{"compound": "surface obtained by adding 1.6 HF units per nm² to clean Ge(100) with p(2×2) dimer buckling", "system": "recoil ejection of H from the surface, primary knock-on atom H, 0.15 Å deeper than the outermost atom, 1 H–Ge bond to the slab, directed along the normal toward vacuum, 1.28 nm² cell, 0 K", "method": "HSE06 on r²SCAN geometries", "remark": "the same calculation in r2SCAN missed its lab check on differences between elements' cohesive energies", "frozen-atom removal energy (to take neutral H far away with every atom frozen) [eV]": 3.12}
{"compound": "beta-Si3N4", "space_group": "P63/m", "system": "Al on Si's site next to interstitial H, net spin 0 μB at charge 0 and 1 μB at charge -1, in a metastable form at charge -1", "method": "r²SCAN", "remark": "one charge is never the lowest (negative U); one charge would lose its carrier to a band", "mass-weighted displacement ΔQ between the charge states (0/-1) [amu^½ Å]": 2.03, "largest displacement of an atom between the charge states (0/-1) [Å]": 0.19}
{"compound": "NiAl grown by thermal ALD on Al-terminated NiAl(100) with the pulse sequence (EtCp)2Ni → Al(CH3)3", "system": "doses: 10 Pa for 2 s then 100 Pa for 10 s, with 5 s purges", "method": "a mean-field microkinetic model on optB88-vdW//rev-vdW-DF2 (worse than guessing on published processes)", "remark": "this model missed its lab check; the model has no sink for the precursor's carbon, so any that stays limits growth; saturation is unsure, as dense layers rebuild the surface; no growth of NiAl, with solid C favoured; that may be false, as this functional puts deposition too far uphill", "net Al growth per cycle (200 °C) [atoms/nm²]": 0.00, "net Ni growth per cycle (200 °C) [atoms/nm²]": 0.00}
{"compound": "H2Se on clean monoclinic HfO2(-111)", "system": "coverage 0.76 × 10¹⁴ cm⁻², molecular state", "method": "RPBE-D3//r²SCAN+rVV10", "remark": "not checked against measurements; at best metastable, as a reacted form is lower in r2SCAN+rVV10", "adsorption energy (negative if bound) [eV]": -0.53}
{"compound": "zinc selenide", "system": "Cu_Zn center, global-minimum configuration found for each charge state", "method": "HSE", "remark": "not checked against measurements", "lowest principal value of the elastic dipole (positive if it expands the crystal) (charge 0) [eV]": -3.4, "middle principal value of the elastic dipole (positive if it expands the crystal) (charge 0) [eV]": -0.3, "highest principal value of the elastic dipole (positive if it expands the crystal) (charge 0) [eV]": -0.3}
{"compound": "fluorinated α-Al2O3(0001), with 15.3 F per nm²", "system": "reaction Al* + 3 F* + 3 Hdmae(g) → Al vacancy + Al(dmae)3(g) + 3 HF(g) (dmae = 2-dimethylaminoethoxide) at a top Al atom (originally bonded to 3 O and 3 F), 1.37 nm² cell", "method": "RPBE//r²SCAN+rVV10", "remark": "r2SCAN+rVV10 missed its lab check on which materials etch", "overall reaction energy per atom removed [eV]": 3.40}
{"compound": "the gas-phase abstraction B(CH3)3 + F → B(CH2)(CH3)2 + HF", "method": "CCSD(T)//ωB97X-D3(BJ)", "reaction enthalpy at 298 K [kJ/mol]": -165.9}
{"compound": "transition state for gas-phase ligand exchange between Si(CH2CH3)2(CH3)2 and Zn(C2H5)2 to give Si(CH2CH3)3(CH3) and Zn(C2H5)(CH3)", "system": "reaction path with 2S+1 = 1", "method": "ωB97X-D3(BJ)", "magnitude of the imaginary frequency [cm-1]": 255, "Si-Zn distance (additional bond between the two reactants) [Å]": 2.48, "Si-Zn Mayer bond order (additional bond between the two reactants)": 0.29, "total Hirshfeld charge on the first reactant's atoms [e]": -0.05}
{"compound": "bare GaN(10-10)", "system": "reaction Ga(CH3)3(g) → Ga(CH3)2* + CH3* (dissociative adsorption; Ga(CH3)2 goes to the N atom and CH3 to the In atom) at two bonded surface atoms (bare In and bare N), 1.32 nm² surface cell", "method": "r²SCAN+rVV10", "length of the new Ga-N bond in the product [Å]": 1.90, "length of the new C-In bond in the product [Å]": 2.16}
{"compound": "ditungsten carbide", "space_group": "P-31m", "system": "N interstitial migration, in its stable configuration N displaces C and occupies its site, at the highest-energy transition state for 3D diffusion, N coordinated by 6 W and 1 C, host C off its regular sites", "method": "r²SCAN", "remark": "rough, from a coarse k-mesh", "relaxation volume [Å³]": 7.6}
{"compound": "a 4-atom Ag cluster on bare CoSi2(111), ending in a Si-Co-Si trilayer", "system": "lowest form found, unreacted with the surface", "method": "r²SCAN+rVV10", "remark": "this method missed its lab check", "binding energy per atom against isolated adatoms (positive if bound) [eV]": -0.32, "energy to detach one atom as an isolated adatom [eV]": -0.26, "energy per atom relative to the bulk metal [eV]": 0.05, "binding energy per atom against free atoms (positive if bound) [eV]": 3.12, "energy to split into adsorbed clusters of 2 and 2 atoms [eV]": -0.08}
{"compound": "H-free amorphous silicon oxycarbide with 9 at.% C (Si42C10O64 model)", "system": "reaction Si-C + HCl → Si-Cl + H-C of one molecule with one Si-C bond, site: 1.88 Å Si–C bond selected for low product energy, Si coordinated by 3 O and 1 C, leaving C by 4 Si, angles to the bond 108°, 110° and 128°", "method": "r²SCAN+rVV10", "remark": "barely checked against measurements; the glass is a bond-switching model; other bonds change too; probably about 0.2 eV too low, to judge by coupled cluster on molecules; the highest of 2 saddles", "transition-state energy (relative to the free gas and the empty glass) [eV]": 2.84, "activation barrier (from the molecule's lowest state beside the bond) [eV]": 3.26}
{"compound": "homogeneous gas-phase protolytic reaction between In(CH3)2Cl and HCl producing In(CH3)Cl2 and CH4", "method": "PW6B95-D3(BJ)//ωB97X-D3(BJ)", "reaction enthalpy at 298 K [kJ/mol]": -135.3}
{"compound": "α-cristobalite SiO2(101) at a hydroxyl coverage of 4.9 nm⁻² (one OH per silanol Si)", "system": "reaction O-GeI3* + H → O-GeI2* + HI (ligand's removal by a hydrogen atom; following O-H* + GeI4 → O-GeI3* + HI; the grafted Ge is bonded to one O of the surface), 1.63 nm² supercell", "method": "HSE06-D3(BJ)//r²SCAN+rVV10", "computed gap of the thin slab with its surface states (before the step) [eV]": 3.88, "highest occupied level of the slab (before the step, relative to vacuum) [eV]": -7.61, "lowest unoccupied level of the slab (before the step, relative to vacuum) [eV]": -3.73, "computed gap of the thin slab with its surface states (after the step, with any gaseous product gone) [eV]": 1.70, "highest occupied level of the slab (after the step, with any gaseous product gone, relative to vacuum) [eV]": -6.72, "lowest unoccupied level of the slab (after the step, with any gaseous product gone, relative to vacuum) [eV]": -5.02}
{"compound": "near-interface hydrogen interstitial in SiO2/4H-SiC(11-20)", "system": "0.1 Å deep in the amorphous SiO2 measured from interface #1, number of bonds: 1 to C for charge +1 e, 2 to Si for charge -1 e", "method": "TASK", "remark": "one site in one model; its depth differs with its charge; the same calculation in HSE06 missed its lab check", "effective correlation energy U (charge 0) [eV]": 0.47}
{"compound": "Si diffusion in bulk Cu", "method": "r²SCAN", "remark": "this method missed its lab check", "migration barrier of the pair of substitutional Si and a vacancy on Cu sites [eV]": 0.77}
{"compound": "InAl3As4", "space_group": "P-43m", "system": "Ba_In center, ordered alloy", "method": "HSE", "remark": "not checked against measurements", "lowest stable charge [e]": -1}
{"compound": "bare TiN(111), ending in Ti", "system": "etch step ClF3(g) → Cl (on 3 Ti) + 3 F (each on 3 Ti) (ClF3 breaking its Cl-F bond), 0.93 nm² cell", "method": "r²SCAN+rVV10", "remark": "not checked against measurements; its electronic state is in doubt; r2SCAN+rVV10's magnetism here may be an artefact", "reaction energy (from the separated reactants to the product) [eV]": -18.30}
{"compound": "polar Pca2₁ phase of ZrO2 with 6.25 cat.% Y and H on 3.12% of anion sites", "system": "stress-free, Zr30Y2O62H2 SQS supercell, one configuration", "method": "r²SCAN", "remark": "not checked against measurements", "mean optical permittivity": 4.98}
{"compound": "water-induced Si–O bond scission of Si(OH)3-OH in aqueous medium", "system": "microsolvated by 4 additional waters, in pure water, associative channel", "method": "PBE0-D3(BJ)/SMD//B3LYP-D4", "remark": "this method missed its lab check", "Gibbs energy barrier at 25 °C (largest rise from the reactants or any minimum reached first) [kJ/mol]": 82.4, "log10 of the Eyring rate per bond in s⁻¹ (25 °C, in pure water)": -1.6}
{"compound": "reaction Cu(P(CH3)3)(acac)* → Cu(CH3C(O)CHC(CH2)O)(P(CH3)3)* + H* on Al-terminated θ-CuAl2(001) precovered with 15.9 Al per nm²", "system": "1.83 nm² cell, acac: acetylacetonate", "method": "RPBE//rev-vdW-DF2", "remark": "the surface itself rearranges", "energy of the transition state relative to the gas-phase reactant [eV]": 0.35}
{"compound": "the aqueous cleavage of the Si-N bond of Si(SiH3)3-NHSiH3 (a cluster model of silicon-rich nitride) by OH⁻", "system": "3 further explicit waters, etchant at 1 mol/L, associative path", "method": "ωB97M-V/C-PCM//B3LYP-D4", "remark": "this method missed its lab check; the change with temperature is unreliable; ωB97M-V's Si-N barriers are far below those from measured etch rates", "log10 of the Eyring rate per bond in s⁻¹ (80 °C, 1 mol/L of etchant)": 2.2}
{"compound": "the reaction cyclo[CH(SiI)CHCHCHCH]* → cyclo[CH(Si)CHCHCHCH]* + I* on Si/Ti-terminated Ti5Si3(0001)", "method": "harmonic transition-state theory on r²SCAN+rVV10//rev-vdW-DF2", "remark": "the same calculation in rev-vdW-DF2 missed its lab check on barriers; run without spin, with rev-vdW-DF2's change with spin added; the program warned about an electronic state; no saddle, as the path falls straight to the products", "log10 of the backward rate constant in s⁻¹ (300 °C, per site at unit coverages)": 2.6}
{"compound": "Lu–Lu pair (neutral atoms, isolated)", "system": "energies in the center-of-mass system, collision at zero impact parameter, lowest state found", "method": "scalar-relativistic Hartree-Fock", "remark": "not checked against measurements", "distance of closest approach (at 1 eV) [Å]": 2.402, "distance of closest approach (at 3 eV) [Å]": 2.165, "distance of closest approach (at 10 eV) [Å]": 1.820, "distance of closest approach (at 30 eV) [Å]": 1.511, "distance of closest approach (at 100 eV) [Å]": 1.208, "distance of closest approach (at 300 eV) [Å]": 0.970}
{"compound": "reaction Mo((CH3)3CN)2(N(CH3)2)2* + H* → Mo((CH3)3CN)2(N(CH3)2)* + HN(CH3)2* on Mo/Si-terminated tetragonal MoSi2(110)", "method": "rev-vdW-DF2", "remark": "this method puts whole depositions too far uphill", "reaction energy (each species adsorbed separately) [eV]": -1.35}
{"compound": "4H-silicon carbide", "system": "Cl_C-Ti_Si complex, 4H polytype, charge -1, spin 1, on the quasi-cubic site of C and the quasi-cubic site of Si, about Cs symmetry, nucleus: Si with 4 C at 1.81 to 1.91 Å, 3.17 Å from the atom with the most spin, mean of 2 alike", "method": "r²SCAN on HSE06 geometries", "remark": "the isotropic part lacks core polarization", "isotropic ²⁹Si hyperfine coupling a [MHz]": -9.78, "axial ²⁹Si hyperfine coupling b (A∥ = a + 2b) [MHz]": -0.53}
{"compound": "m-HfO2(001) on a-SiO2", "system": "Hf atom (bonded to 5 O at 1.90 to 2.19 Å; 2.1 Å from the defect's centre; 1.7 Å into the monoclinic HfO2 from the interface) at an O vacancy (charge 0; 3.5 Å into the monoclinic HfO2 from the interface) in a stack", "method": "HSE06 ΔSCF", "remark": "atoms' shifts narrowly missed their lab check; one small model of the interface; the frozen core made Hf's shifts 21% too large in test molecules", "core-level Hf 4f binding-energy shift (relative to the same atom without the defect) [eV]": -0.81}
{"compound": "amorphous indium-zinc oxide (2:1 In:Zn)", "system": "In atom (bonded to 6 O at 2.10 to 2.40 Å), undefected host, quenched structure no. 5", "method": "r²SCAN with semicore states", "remark": "such values missed their lab check, which had only other elements; a learned potential made the glass", "quadrupole coupling C_Q of ¹¹⁵In [MHz]": 125}
{"compound": "polar-oriented GaN with SiO2 overlayers", "system": "added F atom (bonded to 1 Si at 1.68 Å and 1 Ga at 2.09 Å with an angle of 120°; 1.0 Å into the amorphous SiO2 from the interface at the Ga face (0001) of GaN) at an O vacancy with added F (charge 0; spin moment 1 μB; 1.0 Å into the amorphous SiO2 from the interface at the Ga face (0001) of GaN) in a stack", "method": "PBEsol ΔSCF on HSE06 geometries", "remark": "atoms' shifts narrowly missed their lab check; one small model of the interface; the mean of any spin-split line", "core-level F 1s binding energy (from the valence band maximum of GaN, calibrated to one measured line) [eV]": 685.37}
{"compound": "aqueous conversion of [Zr(C2H4NO2)(C2H5NO2)(OH)(H2O)3]²⁺ (pentagonal bipyramidal, singlet, ligand bound by 1 amine N and 2 carboxyl O, protonated at amine N) to [Zr(C2H5NO2)2(OH)2(H2O)3]²⁺ (pentagonal bipyramidal, singlet, ligand bound by 2 carboxyl O, protonated at amine N ×2)", "system": "balanced by liquid water; ligand, in any protonation state: glycinate", "method": "LC-ωPBE-D3(BJ)/SMD//B3LYP-D4 with no outer waters", "remark": "not checked against measurements", "standard Gibbs energy change at 25 °C [kJ/mol]": 33.8}
{"compound": "HCOOH* dissociation into HCO* and OH* on Cl-precovered Ir(111) (7.8 Cl/nm²)", "system": "surface cell area 1.03 nm²", "method": "harmonic transition-state theory on optB88-vdW//rev-vdW-DF2", "remark": "the same calculation in rev-vdW-DF2 missed its lab check on clean surfaces' barriers; the layer rearranges into a higher form than its reference, and a lower one may exist; the search may have missed a lower arrangement of the layer", "log10 of the forward rate constant in s⁻¹ (200 °C)": -0.7, "log10 of the forward rate constant in s⁻¹ (300 °C)": 1.2, "log10 of the forward rate constant in s⁻¹ (400 °C)": 2.5, "log10 of the backward rate constant in s⁻¹ (300 °C, per site at unit coverages)": 7.5, "log10 of the reaction probability per collision from the gas (300 °C, if the layer doesn't block it)": -11.5}
{"compound": "GaMe3 adsorbed on GaN(10-10), with one F on each top Ga and one H on each top N", "system": "coverage 1.01 × 10¹⁴ cm⁻², molecular state", "method": "r²SCAN+rVV10", "remark": "at best metastable, as a reacted form is lower in r2SCAN+rVV10", "deformation energy of the surface [eV]": 0.05, "deformation energy of the adsorbate [eV]": 0.09, "interaction energy of the deformed adsorbate and surface [eV]": -1.01, "nonlocal dispersion term of the adsorption energy [eV]": -0.37}